According to r²SCAN, rhombohedral GaIn<sub>3</sub>P<sub>2</sub>Sb<sub>2</sub> (No. 160) (+1.2% equibiaxial strain in (0001)) has an atomic volume of 29.2 Å3/atom.
At the MACE-MPA-0+D3(BJ) (machine-learned potential) level, trigonal ZrHfS<sub>4</sub> (No. 164) shows an atomic volume of 21.8 Å3/atom.